Task: estimate the GGA-PBEsol result for NiSc2SiO6 (space group R-3) (remark: doubtful).
Answer: directionally averaged hole effective mass (harmonic mean) 4.732 m₀

Q: What does r²SCAN give for MgCaZn3O5 (space group Imm2)?
A: The directionally averaged hole effective mass (harmonic mean) is 2.063 m₀.

Q: What does r²SCAN give for Rb3SO4F (space group P-43m) (remark: doubtful)?
A: The directionally averaged hole effective mass (harmonic mean) is 3.964 m₀.

Q: What does r²SCAN give for Li2Ga2S3Se (space group C2)?
A: The directionally averaged hole effective mass (harmonic mean) is 0.605 m₀.

Q: What does GGA-PBEsol give for ZrGeO4 (space group I41/amd)?
A: The directionally averaged hole effective mass (harmonic mean) is 2.346 m₀, the arithmetic mean of the Voigt and Reuss shear moduli is 84.56 GPa, the Hill-averaged Young's modulus is 223.0 GPa, the elastic constant C11 is 355.2 GPa, the elastic constant C12 is 79.79 GPa and the elastic constant C13 is 142.4 GPa.

Q: What does GFN1-xTB (tight binding) give for TiSi3C4 (space group P-4m2)?
A: The directionally averaged hole effective mass (harmonic mean) is 1.223 m₀, the arithmetic mean of the Voigt and Reuss shear moduli is 85.69 GPa, the Hill-averaged Young's modulus is 222.7 GPa, the elastic constant C11 is 362.7 GPa and the elastic constant C12 is 75.33 GPa.

Q: What does GGA-PBEsol give for Ca2MgTeO6 (space group C2/m) (remark: doubtful)?
A: The directionally averaged hole effective mass (harmonic mean) is 1.810 m₀.

Task: estimate the r²SCAN+D3(BJ) result for CaCd2Al2Se6 (space group P1).
Answer: directionally averaged hole effective mass (harmonic mean) 1.270 m₀

Task: estimate the LDA result for Si2SeS2 (space group Cc).
Answer: directionally averaged hole effective mass (harmonic mean) 1.002 m₀

Task: estimate the r²SCAN+D3(BJ)-ATM result for CaMgVI6 (space group P312) (remark: doubtful).
Answer: directionally averaged hole effective mass (harmonic mean) 2.836 m₀

Q: What does r²SCAN give for SnHfO3 (space group R3m)?
A: The directionally averaged hole effective mass (harmonic mean) is 0.895 m₀, the arithmetic mean of the Voigt and Reuss shear moduli is 59.62 GPa, the Hill-averaged Young's modulus is 156.1 GPa, the elastic constant C11 is 260.8 GPa and the elastic constant C12 is 128.3 GPa.

Q: What does r²SCAN give for Cd5SeTe4 (space group R3m)?
A: The directionally averaged hole effective mass (harmonic mean) is 0.218 m₀.

Task: estimate the LAK result for In2Ga3AlP6 (space group P-4m2).
Answer: directionally averaged hole effective mass (harmonic mean) 0.295 m₀

Task: estimate the r²SCAN+SOC result for Au2InScSe3S (space group P1) (remark: doubtful).
Answer: directionally averaged hole effective mass (harmonic mean) 0.879 m₀

Q: What does LDA+U give for LaYCu2O4 (space group P-3m1) (remark: doubtful)?
A: The directionally averaged hole effective mass (harmonic mean) is 1.862 m₀.

Q: What does GGA-PBEsol give for Sc2InAlN4 (space group R-3m)?
A: The directionally averaged hole effective mass (harmonic mean) is 0.633 m₀, the arithmetic mean of the Voigt and Reuss shear moduli is 125.7 GPa, the Hill-averaged Young's modulus is 315.1 GPa, the elastic constant C11 is 410.8 GPa and the elastic constant C12 is 132.3 GPa.